First-principles data

When ordered ZnTe0.5Se0.5 [Cm, monoclinic] is calculated with r2SCAN+rVV10, the elastic constant C46 is 7.8 GPa.
When Sr2AlSn3 [Cm, monoclinic] is calculated with r2SCAN meta-GGA, the CIE L* is 78, the a* coordinate in CIELAB color space is 0.00, the colour coordinate b* is -4 and the chroma (C*_ab) is 4.
When Tl2WO4 [P-3m1, trigonal] is calculated with GW (G₀W₀@r2SCAN), the theoretical bandgap is 5.04 eV.
When Rb3La3CeS8 [R-3m, rhombohedral] is calculated with r2SCAN+rVV10 shifted to the HSE06 gap, the refractive index for 589 nm light polarised normal to the c axis is 2.30 and the index of refraction along c at a wavelength of 589 nm is 2.07.
We ran r2SCAN meta-GGA on Ce2Fe17C3 [R-3m, rhombohedral] and found that its local magnetic moment on Ce is -0.57 μB and its local magnetic moment on C is -0.12 μB.
When HfZrNi [Fmmm] is calculated with r2SCAN meta-GGA, the (ρλ)_max (worst transport axis) is 21.3 ×10⁻¹⁶ Ω m².
When PbFe(BO3)2 [R-3] is calculated with r2SCAN+U, the partial DOS of Pb 6s states at E_F per eV and Pb atom is 0.18, the partial DOS of Pb 6p states at E_F per eV and Pb atom is 0.001, the partial DOS of Fe 3d states at E_F per eV and Fe atom is 0.014, the partial DOS of B 2p states at E_F per eV and B atom is 0.004 and the partial DOS of O 2p states at E_F per eV and O atom is 0.059.
We ran r2SCAN meta-GGA on AgSCN [C2/c, monoclinic] and found that its shear modulus G is 8.0 GPa, its elastic modulus (E) is 21.5 GPa, its Poisson's ratio is 0.35, its calculated density is 3.85 g/cm^3, its bulk modulus B is 19.7 GPa and its universal anisotropy index A^U is 4.1. In the lab, it shows a density of 4 g/cm³.
When LaZr2Zn9 [R-3m] is calculated with r2SCAN meta-GGA, the J_s is 0.13 T and the spin polarization P at the Fermi energy is -26 %.
We ran r2SCAN meta-GGA on La3Rh2Ir7 [R-3m, rhombohedral] and found that its shear modulus G is 60.1 GPa, its elastic modulus (E) is 164 GPa, its Poisson's ratio is 0.36, its calculated density is 14.8 g/cm^3, its bulk modulus B is 196 GPa and its universal anisotropy index A^U is 0.77.
We ran r2SCAN meta-GGA on BaAu6Si [R-3m, rhombohedral] and found that its d_NN(Au–Si) is 2.46 Å and its d_NN(Ba–Au) is 3.58 Å.
We ran r2SCAN meta-GGA on Sr8Ag3Au2 [Cmmm, orthorhombic] and found that its reflectance (λ = 450 nm) is 49 %, its reflectance (λ = 550 nm) is 61 %, its reflectance (λ = 633 nm) is 71 % and its reflectance (λ = 650 nm) is 70 %.